Simulation summary

PaTi2O6 [No. 162]
functional: r²SCAN
mean Bader effective charge Q_B of Pa: 3.05 e
mean Bader effective charge Q_B of Ti: 2.21 e
mean Bader effective charge Q_B of O: -1.25 e

Na2TlPuCl6 [R3]
functional: r2SCAN+rVV10
formation energy per atom: -2.07 eV atom⁻¹

BiPaS4 [P2/m]
functional: r2SCAN+rVV10
mean Bader effective charge Q_B of Bi: 1.39 e
mean Bader effective charge Q_B of Pa: 2.33 e
mean Bader effective charge Q_B of S: -0.93 e

C32H26O8 [No. 2]
functional: r2SCAN+rVV10
closest H–O contact distance: 1.00 Å
closest C–H contact distance: 1.08 Å
closest C–O contact distance: 1.23 Å
smallest carbon–carbon separation d_min: 1.37 Å

Hf3SnCN [No. 164]
functional: r²SCAN
V_zz at the Sn nucleus: -26.6 ×10²¹ V/m²
(V_xx − V_yy)/V_zz at the Sn site: 0.00
V_zz at the C nucleus: 0.49 ×10²¹ V/m²
(V_xx − V_yy)/V_zz at the C site: 0.00
V_zz at the N nucleus: -0.62 ×10²¹ V/m²
(V_xx − V_yy)/V_zz at the N site: 0.00

MgZn(TeO3)2 [No. 15]
functional: r²SCAN
density ρ: 5.10 g/cm3

Ti6FeS2 [No. 189]
functional: r²SCAN
closest Ti–Fe contact distance: 2.38 Å
closest Ti–S contact distance: 2.56 Å

Rb2TbTmTe4 [P2/m]
functional: r2SCAN+rVV10
formation energy per atom: -1.64 eV atom⁻¹